Computed values

Crystal	System	Functional	Result
first intermediate species in the mechanism by which HF2⁻ splits the Ti–O linkage of Ti(OH)3–OTi(OH)3 (a molecular cluster model of TiO2) in water	4 further explicit waters, etchant at 1 mol/L, a path on which the metal first binds the new group; at this point: with the bond whole and a new group other than water on the metal	B3LYP-D4/C-PCM	distance between the central Ti and the leaving O 1.890 Å; titanium–fluorine distance in the new bond 1.875 Å; angle subtended at the central atom by the added group and the leaving group 162 °
first transition state of Ti-O bond breaking in the aqueous etching of TiO2 by HF (modeled with the Ti(OH)2F-OTi(OH)3 cluster)	3 further explicit waters, etchant at 1 mol/L, a path on which the metal first binds the new group; at this point: Ti-F forms	B3LYP-D4/C-PCM	distance between the central Ti and the leaving O 1.799 Å; imaginary frequency magnitude 133 cm-1; d(Ti–F) of the forming bond 2.740 Å; forming bond–leaving group bond angle 81 °
intermediate of the Ti(OH)3-OTi(OH)3 + HF reaction (TiO2 cluster model, Ti–O cleavage, in water)	2 further explicit waters, etchant at 1 mol/L, a path on which the metal first binds the new group; at this point: with the bond whole and a new group other than water on the metal	B3LYP-D4/C-PCM	distance between the central Ti and the leaving O 1.893 Å; titanium–fluorine distance in the new bond 1.856 Å; angle subtended at the central atom by the added group and the leaving group 163 °